Calculations on an In atom (bonded to 5 O and 1 H; to 5 O without the defect; 1.93 Å from the defect) at an O vacancy holding one H (charge +1; as H on metal; the missing O was bonded to 1 In and 3 Zn; nearest metals Zn at 2.0 Å, Zn at 2.1 Å, Zn at 2.4 Å, In at 2.5 Å and In at 3.0 Å) in non-crystalline In–Ga–Zn oxide with [In]:[Ga]:[Zn] = 3:1:1 with r2SCAN (remark: such values missed their lab check, which had only other elements; a learned potential made the glass) yield a C_Q (e²qQ/h) of ¹¹⁵In of 262 MHz and a quadrupolar asymmetry parameter η_Q of 0.41.
With LAK ΔSCF on r2SCAN geometries, we obtain for an O atom (neighbours Ga at 1.87 Å (which has 5 O), Ga at 1.88 Å (4 O), Ga at 1.96 Å (4 O); 2.87 Å from the defect) at an O vacancy (charge +2; the missing O was bonded to 2 In and 2 Ga; nearest metals Ga at 2.0 Å, In at 2.4 Å, In at 3.0 Å, Ga at 3.1 Å and In at 3.3 Å) in amorphous In-Ga oxide (In:Ga = 1:5) (remark: not checked against measurements; a learned potential made the glass; includes a lasting rearrangement of the glass; without the cell's charged background, about 0.2 eV higher per unit of positive charge) an O 1s XPS binding energy shift vs. the mean over O atoms in the defect-free film of 0.32 eV.
Calculations on gaseous N2O (name: nitrous oxide) with CCSD(T)//ωB97X-D3(BJ) (remark: not checked against measurements; the ion is at best metastable) yield an E(neutral) − E(anion) at the anion's equilibrium geometry of 1.39 eV.
With ωB97M-V//r2SCAN+rVV10 with a CCSD(T) cluster correction, we obtain for the etch step (*Ge)(*Si)SiF2 + HF(g) → (*Si)SiF3 + *GeH (HF breaking the Si-Ge back bond; once the site has reacted with 1 F2; Ge in place of one of the site's Si neighbours) on Si(100) 2×1 with both atoms of every dimer bearing one F (1.18 nm² cell) (remark: not checked against measurements) a ΔE_ads before reaction (negative if bound) of -0.31 eV and a reaction energy relative to the separated reactants of -1.12 eV.
With rev-vdW-DF2//r2SCAN+rVV10, we obtain for the reaction Zn(OCH3)* + F* → Zn vacancy + ZnF(OCH3)(g) at a top Zn atom (originally bonded to 5 F) on (110)-oriented ZnF2 surface (1.65 nm² cell) (remark: not checked against measurements) an energy change on desorption of the etch product of 3.49 eV.
With rev-vdW-DF2, we obtain for As in place of one Si atom 5.1 Å below the Si-terminated C49-TiSi2(021) surface (axes a < c < b) (remark: the real surface would probably be partly covered by its own adatoms) a z(As) − z(top atoms of clean surface) of -5.06 Å, a shift of As from its lattice site of 0.02 Å, a shortest As–Si distance of 2.59 Å, a shortest As–Ti distance of 2.64 Å, a net Bader charge of As of -0.81 e and a maximum host-atom displacement of 0.09 Å.
Calculations on interstitial H in amorphous In-Zn oxide (In:Zn = 5:1) (174-atom sample no. 6, Fermi level at the conduction band minimum, against ½H2) with HSE06 (remark: a learned potential made the glass; the activation energy is too high, to judge by measurements) yield an E_f + E_m (lowest formation energy, long-range migration barrier), q = +1 of -0.35 eV.
With HSE06 on r2SCAN geometries, we obtain for an O atom (bonded to 3 Ga; 3.52 Å from the defect) (the higher in coupling of 2 such) at an O vacancy (charge +2; the missing O was bonded to 3 Ga; nearest metals Ga at 1.9 Å, Ga at 2.0 Å, Ga at 2.1 Å, Ga at 2.7 Å and Ga at 2.9 Å) in amorphous Ga2O3 (remark: such values missed their lab check; a learned potential made the glass) a ¹⁷O quadrupole coupling C_Q (eQV_zz/h) of 6.00 MHz.
Calculations on interstitial H (charge 0; as H on metal; nearest metals In at 2.4 Å, Zn at 2.7 Å, Zn at 2.8 Å, Zn at 3.0 Å and In at 3.1 Å) in amorphous In-Ga-Zn oxide (In:Ga:Zn = 3:1:2) with HSE06 on r2SCAN geometries (remark: not checked against measurements; a learned potential made the glass; the structure isn't a minimum in HSE06; this form is never the stable one in HSE06) yield a standard deviation of the full EPR spectrum due to In, Ga and H hyperfine splittings of 30.8 mT, a residual In, Ga and H hyperfine-induced ESR width without the dominant nucleus (SD of the full spectrum about its centre) of 19.9 mT and a spin participation number divided by the number of atoms in the cell (N ≈ 170) of 0.016.
Calculations on an isolated neutral Ga–Br atom pair (lowest electronic state found, relative to the separate atoms) with scalar-relativistic Hartree-Fock (remark: not checked against measurements) yield an interaction potential at an internuclear distance of 1.2 Å of 49.52 eV, an interaction potential at an internuclear distance of 1.3 Å of 32.07 eV, an interaction potential at an internuclear distance of 1.4 Å of 20.28 eV, an interaction potential at an internuclear distance of 1.5 Å of 12.25 eV, an interaction potential at an internuclear distance of 1.6 Å of 6.794 eV and an interaction potential at an internuclear distance of 1.8 Å of 0.655 eV.
Calculations on scission of surface-bound CH2CO into surface-bound CH2 and CO on W(110) with rev-vdW-DF2 (remark: not checked against measurements) yield a reaction energy for separately adsorbed reactants and products of -0.12 eV.
With rev-vdW-DF2//r2SCAN+rVV10, we obtain for the reaction [C2H2N3]* + Mo(CO)6 → [C2H2N3]Mo(CO)5* + CO at a full inhibitor layer of 1,2,4-triazole (bound by triazole + OH* → C2H2N3* + H2O; 3.4 per nm²), less one molecule per cell, on amorphous SiO2 film surface with an areal OH density of 4.1/nm² (1.45 nm² cell) (remark: not checked against measurements; from a constrained structure, not a true saddle; one patch of a glass that a learned potential made; the slab has a lower form) an apparent barrier (transition state vs. separated reactants) of 0.77 eV and an activation barrier relative to the adsorbed state of 1.33 eV.
With LC-ωPBE, we obtain for a Ga dangling bond (backed by three N) near the interface of SiO2 on the polar faces of GaN (0.7 Å into the GaN from interface 1, the Ga face, (0001), of GaN against SiO2, total charge 0, reaction: Ga• + H2 → Ga-H + H) (remark: one path at one site in one model; the released atom ends up bonded, not free; the reactants have a lower arrangement; not checked against measurements) an initial-state energy relative to the isolated neutral dangling bond and gas-phase H2 of 0.53 eV.
Calculations on the gas-phase dissociative electron attachment e⁻ + NEt3 → CH3CH2N(CH2)CH2CH3⁻ + CH3 (parent molecule: triethylamine) with r2SCAN-D4//ωB97X-D3(BJ) (remark: not checked against measurements) yield a thermodynamic threshold (T = 0 K) of 3.29 eV.
With HSE06, we obtain for Hf0.5Zr0.5O2 with the monoclinic P21/c structure, Er acceptors on 12.5% of the cation sublattice, O-site vacancies (3.12%) providing charge compensation (stress-free, one quasi-random Hf14Zr14Er4O62 cell) a ⟨ε^S⟩, static relative permittivity of 17.8, a minimum principal value of the static relative permittivity tensor at fixed strain of 15.6, an intermediate principal component of the static permittivity tensor (clamped) of 18.1 and a largest principal low-frequency dielectric constant, clamped (fixed strain) of 19.7.
Calculations on Si on Zr's site in monoclinic ZrO2 [P21/c] (net spin 1 μB at charge +1 and 0 μB at charge 0, in a metastable form at charge 0) with r2SCAN (remark: it has rearranged away from the named sites) yield a mass-weighted atomic displacement between the relaxed +1 and 0 charge states of 2.73 amu^½ Å and a maximum ionic displacement between the +1 and 0 charge states of 0.29 Å.
Calculations on an O atom (bonded to 1 In and 2 Ga; 3.25 Å from the defect) at an O vacancy (charge +2; the missing O was bonded to 1 In and 2 Ga; nearest metals Ga at 1.7 Å, Ga at 1.9 Å, In at 2.2 Å, In at 3.2 Å and Ga at 3.5 Å) in amorphous In-Ga oxide (In:Ga = 1:2) with LAK on r2SCAN geometries (remark: such values missed their lab check; a learned potential made the glass) yield a ¹⁷O quadrupole coupling C_Q (eQV_zz/h) of 5.85 MHz.
Calculations on an H interstitial near the interface of pseudomorphic Al0.25Ga0.75N with GaN(0001) (5.2 Å into the Al0.25Ga0.75N from interface 2, the N face, (000-1), of GaN against Al0.25Ga0.75N, bonded to 1 Ga + 1 N at charge +1, bonded to 3 Ga at charge -1) with HISS (remark: one site in one model; shallow levels aren't counted) yield a lowest-energy charge state with the Fermi level at the GaN valence band edge of 1 e and a thermodynamically stable charge state at E_F = E_CBM in GaN of -1 e.
With TASK on r2SCAN geometries, we obtain for ZnO (P63mc) at a doping level of 1.2×10²¹ cm⁻³ (2.78% substitution of O by I) (periodic array of neutral dopants, at the undoped r2SCAN lattice, no spin-orbit coupling) (remark: not checked against measurements) a dopant scattering strength for electrons 1.05 eV from the band edge at scattering vector 0.60 Å⁻¹, as rms matrix element times cell volume of 100 eV Å³.
With optB88-vdW//rev-vdW-DF2, we obtain for CH3C(CH2)CH2 adspecies on the Si termination of tetragonal WSi2(112) (remark: the same calculation in rev-vdW-DF2 missed its lab check) a ΔE_form (ref. CH4(g) and H2(g)) of 2.23 eV.
With RPBE on rescaled r2SCAN geometries, we obtain for the point defect I_i in Rh [Fm-3m, No. 225] (under 1 bar of I2, if no compound forms) (remark: not checked against measurements; the small cell strains the interstitial, raising its energy) a base-10 logarithm of the solid solubility of iodine at 100 °C in atoms per matrix atom of -112.7, a base-10 logarithm of the solid solubility of iodine at 400 °C in atoms per matrix atom of -64.4 and a base-10 logarithm of the solid solubility of iodine at 800 °C in atoms per matrix atom of -42.0.
Calculations on a surface Ru atom (bonded to 9 Ru, and to C of the adsorbate; 1.2 Å below the adsorbate-free surface's top heavy atom; one of 2 alike) beside reacted InMe3 (split into CH3In (on Ru) and 2 × CH3 (on Ru)) on Ru(0001)-(2×2) with 0.25 ML of O in hcp sites (coverage 0.99 per nm²) with PBEsol ΔSCF on r2SCAN+rVV10 geometries (remark: its lab check passed, but had no case like this; other products may be lower) yield a Ru 3d5/2 binding energy (referenced to the Fermi level, calibrated to one measured line) of 279.66 eV and a Ru 3d5/2 CLS relative to the substrate component of -0.33 eV.
Calculations on Pd on Si's site in Pd2Si [P-62m] (site of multiplicity 1 and symmetry -62m) with PBEsol + dilute-defect thermodynamics (remark: not checked against measurements; the crystal distorts easily, so it may depend on the cell) yield an apparent activation energy of defect formation at 300 °C in the perfectly stoichiometric compound of 3.63 eV, an effective defect formation energy E_f,eff from the local Arrhenius slope of concentration at 300 °C, off-stoichiometric with 0.2 at.% excess Pd of 1.86 eV and an effective defect formation energy E_f,eff from the local Arrhenius slope of concentration at 300 °C, off-stoichiometric with 0.2 at.% excess Si of 4.83 eV.
Calculations on bis(ethylcyclopentadienyl)ruthenium adsorbed on a full inhibitor layer of N,N-dimethylaniline (bound by PhNMe2 → C8H10N* + ½ H2; 2.2 per nm²) on bare TiN(100) (1.78 nm² cell, gas at 10 Pa) with transition-state theory on optB88-vdW//r2SCAN+rVV10 (remark: not checked against measurements; its electronic state is in doubt; with estimated vibrations) yield a base-10 logarithm of the equilibrium fractional coverage of the intact adsorbate at 250 °C, without reactions of -5.6.
With r2SCAN, we obtain for the point defect v_Si in HfSiO4 [I4_1/amd, No. 141] (net spin 3 μB at charge +1 and 2 μB at charge 0) (remark: the same atoms are lower as another defect; the spin is unsure; a real capture probably passes through an excited state; from an extrapolated curve; such barriers missed their lab check, and real ones can be far lower) a ΔE_b for hole capture, q = 0 (classical, from potential energy curves along the configuration coordinate) of 0.02 eV and a Marcus barrier for hole capture in charge state 0 of 0.03 eV.
With ωB97X-D3(BJ), we obtain for gaseous Ir(Me-amd)(cod)⁻ (doublet, anion of: (1,5-cyclooctadiene)(N,N'-dimethylacetamidinato)iridium) (remark: more diffuse functions might bind the anion more; the ion is at best metastable) a center–ligand internuclear distance R(Ir–N) of 2.029 Å, a shortest central atom–ligand distance d(Ir–C) of 2.079 Å, a longest Ir–C distance from the central atom to a ligand of 2.100 Å, a N–Ir–N angle of 65 deg and a N-Ir-cod angle of 148 degrees.
With r2SCAN, we obtain for an O vacancy in amorphous InGaZnO4 (cooled at 270 K/ps) (168-atom sample no. 1, Fermi level at the conduction band minimum, against ½O2) (remark: a learned potential made the glass; not checked against measurements; corrected for the glass's own relaxation) a formation energy at the most stable site in charge state +2 of 2.05 eV.
With CCSD(T)//PBE0-D3(BJ), we obtain for the gas-phase reaction GeCl3(OMe) → GeHCl3 + HCHO (remark: not checked against measurements) an enthalpy of activation at 298 K (one step) of 301.0 kJ/mol.
Calculations on N on O's site next to Sn on In's site in bixbyite In2O3 [Ia-3] (charge 0, on the In site with 6 O at 2.18 Å, atom: Sn with 1 N at 2.07 Å and 5 O at 2.12 to 2.13 Å, part of the defect) with r2SCAN yield a Sn Bader charge q (ground state) of 2.40 e.
Calculations on the reaction [CHO2]* + Ru(tmm)(CO)3 → [CHO2]Ru(tmm)(CO)2* + CO (Ru(tmm)(CO)3 = tricarbonyl(trimethylenemethane)ruthenium) at a full inhibitor layer of HCOOH (bound by HCOOH + NH2* → CHO2* + NH3; 4.3 per nm²) on non-crystalline Si3N4 with 4.3 surface NH2 and 4.3 surface NH per square nanometer (1.16 nm² cell) with r2SCAN+rVV10 (remark: an unconfirmed saddle; one patch of a glass that a learned potential made; the slab has a lower form) yield a Bader partial charge on the reacting O atom in the transition-state structure of -1.21 e, a Bader partial charge on the reacting Ru atom in the transition-state structure of 0.90 e and a Bader partial charge on the reacting C atom in the transition-state structure of 1.16 e.
Calculations on an adlayer of MoCp on Mo/Si-terminated tetragonal MoSi2(110) (1.25 nm² cell) with rev-vdW-DF2 (remark: not checked against measurements; lies above a mixture of thinner and denser layers in rev-vdW-DF2) yield a mean formation energy per adsorbate at 1.6 per nm², against Mo(s), CH4(g) and H2(g) of 4.77 eV.
With rev-vdW-DF2, we obtain for the dissociation of adsorbed CH2CN into adsorbed CHCN and H on Cu(111) (remark: this method missed its lab check) an activation energy from the adsorbed reactant of 1.42 eV.